Relaxed structures from a DFT study of a Si vacancy near the interface of pseudomorphic Si0.5Ge0.5 on Si(001)

They can include metastable forms and reference structures, such as a clean host or a free molecule. Learned potentials proposed many of the starting structures, and made any amorphous part.

A periodic cell (Ge60Si179, charge -4), relaxed in r2SCAN:
239
Lattice="12.174 0 0 0 12.174 0 0 0 33.1968" pbc="T T T"
Ge 7.902 0.593 0.694
Si 11.581 1.817 0.676
Si 3.035 3.021 0.734
Si 6.664 4.264 0.674
Ge 10.334 5.468 0.668
Ge 1.822 6.67 0.721
Si 5.458 7.965 0.694
Ge 9.107 9.159 0.703
Ge 0.618 10.309 0.702
Si 4.26 11.573 0.731
Ge 0.026 0.024 2.119
Si 3.652 1.211 2.121
Ge 7.249 2.453 2.115
Ge 10.995 3.629 2.106
Si 2.412 4.817 2.12
Ge 6.074 6.111 2.062
Ge 9.785 7.318 2.137
Si 1.227 8.501 2.136
Si 4.894 9.766 2.105
Si 8.48 10.961 2.134
Si 1.867 0.618 3.526
Si 5.447 1.794 3.528
Ge 9.127 3.046 3.533
Si 0.627 4.261 3.53
Ge 4.23 5.479 3.512
Ge 7.901 6.735 3.541
Si 11.637 7.883 3.53
Ge 3.06 9.155 3.522
Si 6.686 10.368 3.522
Ge 10.321 11.561 3.517
Si 6.092 0.006 4.916
Si 0.032 6.07 4.899
Si 3.658 7.313 4.915
Si 7.298 8.575 4.912
Ge 11.003 9.708 4.92
Si 2.479 11.012 4.921
Ge 9.735 1.218 5.005
Ge 1.232 2.433 4.956
Ge 4.873 3.624 4.958
Ge 8.505 4.879 4.981
Si 7.863 0.625 6.348
Ge 1.855 6.668 6.327
Ge 5.488 7.915 6.308
Ge 9.135 9.104 6.346
Si 4.283 11.606 6.298
Si 11.588 1.825 6.394
Si 3.048 3.062 6.382
Si 6.698 4.228 6.376
Ge 10.405 5.488 6.366
Ge 0.659 10.428 6.35
Si 7.283 2.426 7.74
Si 11.009 3.637 7.745
Ge 4.88 9.791 7.727
Si 0.03 0.05 7.806
Ge 3.679 1.226 7.767
Si 2.482 4.86 7.765
Ge 6.105 6.066 7.775
Si 9.739 7.293 7.78
Ge 1.224 8.534 7.758
Ge 8.577 11.006 7.753
Ge 9.152 3.031 9.104
Si 1.843 0.632 9.186
Si 5.51 1.874 9.173
Ge 0.65 4.253 9.178
Si 4.267 5.457 9.17
Si 7.947 6.71 9.151
Ge 11.548 7.917 9.205
Ge 3.06 9.165 9.202
Ge 6.731 10.381 9.184
Si 10.412 11.57 9.175
Ge 8.553 4.891 10.548
Ge 6.148 0.078 10.614
Ge 9.776 1.211 10.591
Si 1.29 2.431 10.596
Si 4.863 3.659 10.558
Si 0.067 6.093 10.588
Ge 3.69 7.277 10.607
Ge 7.352 8.512 10.606
Si 10.951 9.77 10.582
Si 2.437 11.013 10.564
Ge 11.64 1.847 12.022
Si 3.079 3.069 11.979
Ge 6.702 4.238 11.976
Ge 10.412 5.518 11.985
Si 1.851 6.659 11.998
Si 5.522 7.9 11.999
Si 9.173 9.199 12.002
Ge 0.622 10.378 11.968
Ge 4.253 11.612 11.985
Si 7.985 0.63 12.055
Si 0.016 -0.001 13.412
Si 3.681 1.28 13.371
Si 7.375 2.447 13.402
Si 2.466 4.867 13.392
Ge 6.1 6.091 13.436
Ge 9.761 7.366 13.421
Ge 1.262 8.504 13.385
Ge 4.921 9.735 13.383
Si 8.628 10.992 13.413
Ge 11.02 3.711 13.481
Ge 1.859 0.636 14.753
Ge 5.519 1.846 14.791
Si 9.141 3.092 14.809
Si 4.25 5.465 14.809
Si 7.957 6.682 14.812
Ge 6.787 10.384 14.8
Si 10.439 11.545 14.836
Si 0.698 4.365 14.859
Ge 11.607 7.983 14.889
Ge 3.1 9.097 14.851
Si 6.106 0.012 16.209
Ge 9.753 1.232 16.175
Ge 1.246 2.484 16.204
Si 4.898 3.683 16.194
Si 8.578 4.899 16.204
Si 3.701 7.241 16.231
Ge 7.394 8.504 16.227
Ge 2.435 10.985 16.235
Si 11.11 9.814 16.332
Ge 0.162 6.19 16.361
Si 7.909 0.602 17.571
Si 11.571 1.851 17.586
Si 3.103 3.051 17.584
Si 6.73 4.292 17.551
Si 10.395 5.521 17.604
Si 5.502 7.921 17.565
Si 9.24 9.156 17.604
Si 4.312 11.544 17.571
Si 2.015 6.908 17.833
Si 0.786 10.257 17.809
Si 12.155 0.003 18.904
Si 3.646 1.19 18.919
Si 7.3 2.441 18.91
Si 10.967 3.673 18.94
Si 2.493 4.88 18.927
Si 6.13 6.106 18.932
Si 4.587 9.624 18.908
Si 8.451 10.93 18.935
Si 9.927 7.373 18.989
Si 2.16 8.815 19.633
Si 6.53 10.274 20.206
Si 1.79 0.596 20.282
Si 5.468 1.812 20.271
Si 9.125 3.045 20.278
Si 0.633 4.289 20.283
Si 4.29 5.478 20.31
Si 7.994 6.729 20.263
Si 11.868 8.014 20.297
Si 10.312 11.546 20.273
Si 3.454 7.383 21.418
Si 2.289 10.757 21.407
Si 9.703 1.198 21.628
Si 1.199 2.436 21.623
Si 4.863 3.632 21.637
Si 8.508 4.874 21.629
Si 12.156 6.105 21.647
Si 7.233 8.511 21.607
Si 10.92 9.709 21.634
Si 6.024 12.116 21.593
Si 4.124 11.462 22.841
Si 5.326 7.898 22.858
Si 7.856 0.576 22.963
Si 11.537 1.819 22.981
Si 3.021 3.029 22.986
Si 6.676 4.254 22.986
Si 10.33 5.468 22.986
Si 1.828 6.668 22.973
Si 9.067 9.123 22.965
Si 0.567 10.357 22.968
Si 3.601 1.139 24.267
Si 7.271 2.41 24.331
Si 10.926 3.64 24.347
Si 2.412 4.855 24.349
Si 6.01 6.105 24.282
Si 9.695 7.3 24.33
Si 1.183 8.509 24.312
Si 4.81 9.714 24.273
Si 8.481 10.941 24.338
Si 12.141 12.165 24.345
Si 1.799 0.6 25.69
Si 5.425 1.781 25.657
Si 9.097 3.02 25.699
Si 0.582 4.251 25.705
Si 4.236 5.462 25.696
Si 7.852 6.689 25.666
Si 11.534 7.909 25.686
Si 3.007 9.117 25.675
Si 6.634 10.328 25.663
Si 10.311 11.557 25.7
Si 4.841 3.619 27.036
Si 8.477 4.861 27.039
Si 3.62 7.295 27.047
Si 7.262 8.512 27.04
Si 2.41 10.944 27.047
Si 6.05 12.152 27.041
Si 9.709 1.203 27.068
Si 1.197 2.425 27.06
Si 12.141 6.084 27.056
Si 10.928 9.73 27.058
Si 7.875 0.591 28.414
Si 11.545 1.815 28.421
Si 3.024 3.038 28.421
Si 6.664 4.234 28.41
Si 10.311 5.468 28.409
Si 1.799 6.694 28.419
Si 5.446 7.897 28.412
Si 9.092 9.122 28.41
Si 0.588 10.344 28.415
Si 4.231 11.555 28.416
Si 3.632 1.21 29.784
Si 7.277 2.416 29.786
Si 10.937 3.646 29.78
Si 2.42 4.87 29.783
Si 6.056 6.066 29.774
Si 9.705 7.294 29.776
Si 1.199 8.525 29.784
Si 4.848 9.726 29.773
Si 8.496 10.949 29.783
Si 12.167 12.17 29.787
Si 9.113 3.028 31.143
Si 0.6 4.249 31.144
Si 7.878 6.685 31.143
Si 11.54 7.912 31.131
Si 6.667 10.342 31.143
Si 10.336 11.564 31.137
Si 1.82 0.601 31.163
Si 5.45 1.821 31.158
Si 4.242 5.474 31.162
Si 3.032 9.128 31.151
Si 9.758 1.216 32.51
Si 1.225 2.434 32.526
Si 4.836 3.642 32.533
Si 8.473 4.848 32.496
Si 12.168 6.088 32.478
Si 3.659 7.315 32.52
Si 7.266 8.516 32.504
Si 10.944 9.74 32.489
Si 2.464 10.957 32.525
Si 6.046 12.159 32.511

A periodic cell (Ge60Si179, charge -3, net moment 1 μB), relaxed in r2SCAN:
239
Lattice="12.174 0 0 0 12.174 0 0 0 33.1968" pbc="T T T"
Ge 7.91 0.592 0.695
Si 11.591 1.815 0.678
Si 3.046 3.019 0.734
Si 6.675 4.262 0.675
Ge 10.345 5.468 0.672
Ge 1.833 6.668 0.722
Si 5.465 7.962 0.693
Ge 9.116 9.16 0.705
Ge 0.627 10.309 0.705
Si 4.268 11.57 0.731
Ge 0.021 0.022 2.121
Si 3.649 1.207 2.121
Ge 7.247 2.451 2.116
Ge 10.994 3.627 2.108
Si 2.412 4.815 2.119
Ge 6.074 6.108 2.062
Ge 9.784 7.318 2.139
Si 1.225 8.498 2.135
Si 4.891 9.762 2.105
Si 8.478 10.961 2.135
Si 1.855 0.626 3.527
Si 5.439 1.799 3.528
Ge 9.12 3.051 3.534
Si 0.621 4.268 3.531
Ge 4.223 5.485 3.511
Ge 7.894 6.741 3.54
Si 11.63 7.891 3.532
Ge 3.051 9.162 3.523
Si 6.677 10.372 3.522
Ge 10.312 11.566 3.522
Si 6.071 0.01 4.915
Si 0.016 6.076 4.901
Si 3.64 7.317 4.914
Si 7.281 8.578 4.913
Ge 10.986 9.714 4.925
Si 2.456 11.019 4.921
Ge 9.713 1.223 5.008
Ge 1.21 2.441 4.959
Ge 4.853 3.629 4.956
Ge 8.49 4.885 4.98
Si 7.835 0.635 6.349
Ge 1.834 6.683 6.328
Ge 5.464 7.924 6.306
Ge 9.112 9.115 6.347
Si 4.253 11.621 6.296
Si 11.559 1.841 6.399
Si 3.023 3.076 6.38
Si 6.674 4.239 6.369
Ge 10.385 5.5 6.367
Ge 0.635 10.444 6.358
Si 7.246 2.438 7.738
Ge 4.838 9.801 7.717
Si 12.17 0.069 7.812
Ge 3.642 1.242 7.768
Si 10.971 3.652 7.755
Si 2.45 4.872 7.765
Ge 6.07 6.072 7.771
Si 9.71 7.302 7.781
Ge 1.192 8.547 7.76
Ge 8.541 11.016 7.754
Ge 9.101 3.05 9.111
Si 7.909 6.716 9.144
Si 1.805 0.661 9.195
Si 5.464 1.904 9.173
Ge 0.615 4.273 9.181
Si 4.229 5.474 9.172
Ge 11.514 7.935 9.207
Ge 3.023 9.183 9.204
Ge 6.681 10.395 9.171
Si 10.371 11.592 9.178
Ge 6.092 0.097 10.591
Ge 9.731 1.234 10.596
Si 1.254 2.464 10.614
Si 4.809 3.681 10.573
Ge 8.477 4.901 10.562
Si 0.022 6.109 10.592
Ge 3.641 7.291 10.608
Ge 7.296 8.521 10.58
Si 10.908 9.791 10.581
Si 2.389 11.033 10.562
Si 7.912 0.659 12.03
Ge 11.597 1.879 12.029
Si 3.029 3.119 12.016
Ge 6.615 4.282 12.02
Ge 10.352 5.517 11.966
Si 1.802 6.681 12.006
Si 5.476 7.913 11.991
Si 9.106 9.214 11.969
Ge 0.579 10.399 11.973
Ge 4.203 11.646 11.975
Ge 4.874 9.76 13.349
Si 12.154 0.03 13.413
Si 3.632 1.308 13.375
Si 7.306 2.461 13.405
Si 2.402 4.919 13.45
Ge 9.67 7.368 13.364
Ge 1.199 8.52 13.391
Si 8.548 11.014 13.367
Ge 10.975 3.741 13.494
Ge 5.967 6.138 13.506
Ge 1.818 0.688 14.774
Ge 5.449 1.894 14.813
Si 9.088 3.086 14.792
Si 7.891 6.684 14.793
Ge 11.51 7.919 14.828
Ge 3.076 9.109 14.822
Ge 6.725 10.404 14.779
Si 10.351 11.573 14.765
Si 0.618 4.44 14.906
Si 4.093 5.607 14.958
Si 6.065 0.036 16.202
Ge 9.728 1.231 16.16
Ge 1.208 2.546 16.223
Si 4.805 3.746 16.215
Si 8.498 4.877 16.172
Ge 7.324 8.511 16.197
Si 10.974 9.795 16.172
Ge 2.413 10.99 16.194
Ge 0.138 6.282 16.451
Si 3.431 7.403 16.454
Si 6.673 4.29 17.54
Si 10.336 5.433 17.526
Si 5.446 7.929 17.547
Si 7.895 0.596 17.559
Si 11.584 1.755 17.58
Si 3.007 3.239 17.638
Si 9.192 9.115 17.556
Si 0.686 10.06 17.553
Si 4.263 11.609 17.574
Si 1.553 7.685 18.329
Si 0.058 12.008 18.848
Si 3.633 1.3 18.903
Si 7.298 2.443 18.895
Si 10.969 3.612 18.913
Si 2.343 5.176 18.946
Si 6.067 6.101 18.922
Si 9.771 7.251 18.91
Si 4.881 9.748 18.922
Si 8.542 10.932 18.903
Si 11.771 7.761 20.052
Si 2.991 8.922 20.061
Si 1.838 0.535 20.231
Si 10.399 11.498 20.238
Si 5.485 1.813 20.266
Si 9.142 3.007 20.26
Si 0.64 4.219 20.267
Si 4.256 5.444 20.291
Si 7.924 6.676 20.254
Si 6.721 10.322 20.263
Si 11.059 9.597 21.482
Si 2.443 10.8 21.485
Si 9.763 1.158 21.599
Si 1.225 2.365 21.596
Si 4.888 3.624 21.634
Si 8.533 4.841 21.617
Si -0.001 6.037 21.609
Si 3.693 7.289 21.615
Si 7.329 8.491 21.623
Si 6.102 12.143 21.609
Si 9.212 9.072 22.91
Si 0.635 10.281 22.911
Si 4.247 11.477 22.904
Si 7.936 0.564 22.967
Si 11.579 1.78 22.969
Si 3.048 2.99 22.963
Si 6.716 4.225 22.986
Si 10.362 5.44 22.981
Si 1.846 6.654 22.951
Si 5.505 7.883 22.987
Si 3.657 1.143 24.291
Si 7.331 2.39 24.334
Si 10.969 3.609 24.333
Si 2.447 4.829 24.32
Si 6.107 6.053 24.344
Si 9.757 7.269 24.332
Si 1.235 8.479 24.314
Si 4.889 9.708 24.328
Si 8.569 10.896 24.297
Si 0.02 12.108 24.298
Si 1.837 0.563 25.672
Si 5.486 1.771 25.667
Si 9.149 3.003 25.703
Si 0.623 4.229 25.691
Si 4.271 5.437 25.689
Si 7.933 6.665 25.701
Si 11.586 7.883 25.69
Si 3.057 9.097 25.683
Si 6.729 10.31 25.673
Si 10.372 11.523 25.681
Si 1.233 2.397 27.043
Si 4.882 3.603 27.041
Si 3.66 7.269 27.048
Si 2.449 10.923 27.047
Si 6.111 12.135 27.041
Si 9.761 1.174 27.056
Si 8.539 4.834 27.061
Si 0.013 6.057 27.057
Si 7.316 8.491 27.057
Si 10.97 9.706 27.058
Si 7.925 0.58 28.415
Si 11.585 1.798 28.417
Si 3.056 3.013 28.411
Si 6.704 4.224 28.414
Si 10.361 5.452 28.424
Si 1.837 6.674 28.421
Si 5.484 7.881 28.412
Si 9.138 9.107 28.423
Si 0.624 10.328 28.416
Si 4.277 11.537 28.407
Si 3.664 1.19 29.778
Si 7.311 2.403 29.787
Si 10.972 3.624 29.785
Si 2.45 4.846 29.78
Si 6.087 6.054 29.777
Si 9.739 7.279 29.785
Si 1.228 8.507 29.784
Si 4.876 9.71 29.772
Si 8.528 10.937 29.788
Si 0.023 12.154 29.787
Si 9.139 3.021 31.146
Si 0.628 4.238 31.147
Si 7.903 6.678 31.147
Si 11.567 7.904 31.138
Si 3.056 9.119 31.15
Si 6.69 10.333 31.142
Si 10.363 11.559 31.14
Si 1.848 0.59 31.16
Si 5.475 1.811 31.154
Si 4.266 5.462 31.16
Si 9.772 1.208 32.514
Si 1.243 2.421 32.527
Si 4.852 3.632 32.532
Si 8.49 4.841 32.499
Si 0.011 6.077 32.482
Si 3.673 7.304 32.517
Si 7.281 8.508 32.507
Si 10.96 9.733 32.493
Si 2.478 10.945 32.526
Si 6.06 12.15 32.51

A periodic cell (Ge60Si179, charge -3, net moment 1 μB), relaxed in r2SCAN:
239
Lattice="12.174 0 0 0 12.174 0 0 0 33.1968" pbc="T T T"
Ge 7.902 0.593 0.694
Si 11.581 1.816 0.677
Si 3.035 3.022 0.734
Si 6.665 4.264 0.675
Ge 10.335 5.468 0.669
Ge 1.823 6.67 0.72
Si 5.457 7.964 0.694
Ge 9.107 9.159 0.703
Ge 0.618 10.309 0.702
Si 4.26 11.572 0.731
Ge 0.026 0.023 2.118
Si 3.653 1.211 2.12
Ge 7.25 2.454 2.115
Ge 10.995 3.629 2.106
Si 2.413 4.819 2.12
Ge 6.075 6.111 2.062
Ge 9.785 7.318 2.136
Si 1.227 8.5 2.133
Si 4.894 9.766 2.105
Si 8.48 10.962 2.133
Si 1.867 0.618 3.526
Si 5.448 1.795 3.528
Ge 9.128 3.046 3.532
Si 0.628 4.261 3.53
Ge 4.231 5.48 3.512
Ge 7.901 6.735 3.54
Si 11.637 7.883 3.528
Ge 3.06 9.154 3.521
Si 6.686 10.368 3.522
Ge 10.321 11.56 3.517
Si 6.092 0.006 4.916
Si 0.032 6.071 4.9
Si 3.659 7.313 4.916
Si 7.298 8.574 4.912
Ge 11.003 9.708 4.92
Si 2.479 11.012 4.92
Ge 9.735 1.218 5.005
Ge 1.234 2.434 4.956
Ge 4.873 3.626 4.958
Ge 8.506 4.88 4.979
Si 7.863 0.626 6.348
Ge 1.855 6.669 6.327
Ge 5.488 7.915 6.308
Ge 9.135 9.105 6.344
Si 4.282 11.606 6.298
Si 11.589 1.825 6.392
Si 3.05 3.063 6.382
Si 6.699 4.229 6.374
Ge 10.406 5.488 6.365
Ge 0.659 10.427 6.35
Si 7.284 2.427 7.74
Si 11.01 3.638 7.745
Ge 4.879 9.791 7.727
Si 0.03 0.05 7.805
Ge 3.68 1.227 7.768
Si 2.482 4.861 7.765
Ge 6.107 6.067 7.775
Si 9.74 7.294 7.778
Ge 1.225 8.535 7.758
Ge 8.576 11.007 7.752
Ge 9.152 3.033 9.104
Si 1.843 0.632 9.185
Si 5.512 1.874 9.175
Ge 0.65 4.253 9.178
Si 4.268 5.459 9.169
Si 7.948 6.711 9.151
Ge 11.549 7.918 9.203
Ge 3.06 9.166 9.202
Ge 6.731 10.382 9.183
Si 10.411 11.571 9.174
Ge 8.554 4.892 10.548
Ge 6.149 0.077 10.615
Ge 9.776 1.213 10.589
Si 1.291 2.432 10.596
Si 4.864 3.66 10.557
Si 0.067 6.094 10.587
Ge 3.692 7.278 10.607
Ge 7.353 8.513 10.604
Si 10.951 9.771 10.581
Si 2.436 11.014 10.564
Ge 11.639 1.848 12.02
Si 3.08 3.069 11.978
Ge 6.702 4.24 11.974
Ge 10.414 5.519 11.985
Si 1.852 6.661 11.996
Si 5.524 7.901 11.998
Si 9.173 9.2 12.001
Ge 0.622 10.379 11.968
Ge 4.253 11.613 11.984
Si 7.987 0.63 12.055
Si 0.016 0.001 13.411
Si 3.681 1.281 13.37
Si 7.375 2.449 13.401
Si 2.467 4.868 13.39
Ge 6.101 6.093 13.436
Ge 9.761 7.368 13.421
Ge 1.262 8.505 13.384
Ge 4.921 9.736 13.383
Si 8.63 10.992 13.415
Ge 11.022 3.712 13.48
Ge 1.858 0.639 14.751
Ge 5.52 1.847 14.79
Si 9.141 3.093 14.809
Si 4.25 5.466 14.808
Si 7.957 6.683 14.813
Ge 3.1 9.097 14.85
Ge 6.787 10.385 14.799
Si 10.441 11.545 14.838
Si 0.7 4.365 14.858
Ge 11.608 7.984 14.888
Si 6.107 0.013 16.207
Ge 9.753 1.233 16.174
Ge 1.246 2.485 16.204
Si 4.899 3.683 16.192
Si 8.58 4.9 16.204
Si 3.701 7.242 16.23
Ge 7.393 8.506 16.228
Ge 2.436 10.987 16.231
Si 11.111 9.812 16.334
Ge 0.163 6.191 16.36
Si 7.909 0.602 17.57
Si 11.57 1.853 17.585
Si 3.104 3.051 17.582
Si 6.731 4.292 17.551
Si 10.396 5.521 17.603
Si 5.501 7.921 17.565
Si 9.24 9.156 17.604
Si 4.311 11.546 17.57
Si 2.015 6.908 17.833
Si 0.79 10.26 17.808
Si 12.154 0.004 18.904
Si 3.646 1.191 18.919
Si 7.301 2.441 18.91
Si 10.968 3.674 18.941
Si 2.494 4.879 18.926
Si 6.132 6.106 18.933
Si 4.584 9.626 18.906
Si 8.45 10.93 18.934
Si 9.93 7.374 18.988
Si 2.161 8.818 19.631
Si 6.528 10.273 20.208
Si 1.79 0.597 20.281
Si 5.468 1.811 20.27
Si 9.125 3.045 20.278
Si 0.634 4.288 20.282
Si 4.291 5.476 20.309
Si 7.997 6.729 20.263
Si 11.872 8.013 20.298
Si 10.311 11.546 20.272
Si 3.452 7.381 21.416
Si 2.29 10.757 21.404
Si 9.703 1.198 21.627
Si 1.198 2.436 21.624
Si 4.864 3.631 21.638
Si 8.508 4.874 21.629
Si 12.157 6.103 21.647
Si 7.234 8.51 21.606
Si 10.92 9.709 21.633
Si 6.023 12.116 21.593
Si 4.125 11.46 22.84
Si 5.325 7.899 22.856
Si 7.856 0.575 22.963
Si 11.537 1.817 22.981
Si 3.021 3.026 22.986
Si 6.677 4.252 22.986
Si 10.331 5.466 22.987
Si 1.828 6.666 22.974
Si 9.068 9.121 22.964
Si 0.568 10.356 22.967
Si 3.6 1.138 24.268
Si 7.272 2.409 24.331
Si 10.926 3.639 24.347
Si 2.413 4.852 24.349
Si 6.008 6.105 24.281
Si 9.695 7.299 24.33
Si 1.183 8.508 24.311
Si 4.809 9.713 24.274
Si 8.482 10.941 24.337
Si 12.142 12.164 24.344
Si 1.798 0.598 25.691
Si 5.425 1.78 25.655
Si 9.097 3.019 25.7
Si 0.582 4.249 25.704
Si 4.236 5.461 25.697
Si 7.851 6.689 25.664
Si 11.534 7.907 25.685
Si 3.007 9.116 25.676
Si 6.635 10.326 25.663
Si 10.311 11.555 25.698
Si 4.842 3.618 27.036
Si 8.476 4.86 27.038
Si 3.621 7.295 27.047
Si 7.262 8.511 27.04
Si 2.41 10.943 27.047
Si 6.05 12.151 27.04
Si 9.71 1.202 27.069
Si 1.197 2.425 27.061
Si 12.142 6.083 27.056
Si 10.928 9.729 27.057
Si 7.875 0.59 28.414
Si 11.546 1.814 28.422
Si 3.024 3.036 28.42
Si 6.665 4.232 28.41
Si 10.31 5.468 28.408
Si 1.799 6.693 28.419
Si 5.446 7.896 28.411
Si 9.093 9.121 28.41
Si 0.587 10.343 28.414
Si 4.232 11.554 28.415
Si 3.633 1.209 29.784
Si 7.278 2.415 29.787
Si 10.937 3.645 29.78
Si 2.421 4.868 29.783
Si 6.056 6.066 29.773
Si 9.705 7.294 29.776
Si 1.199 8.524 29.783
Si 4.849 9.726 29.773
Si 8.496 10.948 29.783
Si 12.167 12.168 29.787
Si 9.114 3.027 31.143
Si 0.6 4.249 31.143
Si 7.878 6.684 31.142
Si 11.54 7.911 31.131
Si 3.032 9.128 31.15
Si 6.667 10.341 31.143
Si 10.336 11.564 31.137
Si 1.821 0.6 31.162
Si 5.45 1.821 31.158
Si 4.243 5.473 31.161
Si 9.758 1.215 32.511
Si 1.225 2.434 32.526
Si 4.836 3.643 32.533
Si 8.475 4.848 32.496
Si 12.168 6.087 32.479
Si 3.659 7.315 32.519
Si 7.266 8.515 32.505
Si 10.944 9.74 32.49
Si 2.464 10.955 32.525
Si 6.047 12.159 32.511
